Computed values

r²SCAN+rVV10 run on SrPtSb [P-6m2] finished: K0 = 70 GPa
DFT (r2SCAN) run on CaY2S3 [P63/mmc] finished: spin polarization P of the electric current (P < 0 for minority spin) = 0.00 %, smallest principal plasma frequency = 3.56 eV, plasma frequency maximized over polarization directions = 3.77 eV, ρ × λ = 24.8 10⁻¹⁶ Ω m², resistivity times electron mean free path along the axis where the product is smallest = 22.2 10⁻¹⁶ Ω m², ρλ figure of merit along the least favorable axis = 26.3 10⁻¹⁶ Ω m²
DD-r²SCANH run on brannerite-type MgV2O6 [C2/m] finished: theoretical band-gap energy = 4.83 eV
r²SCAN with the coupling to phonons run on Ca₆AgIn₂ [#136] finished: γ (r2SCAN, with SOC correction if any) = 6.95 mJ/(mol K²)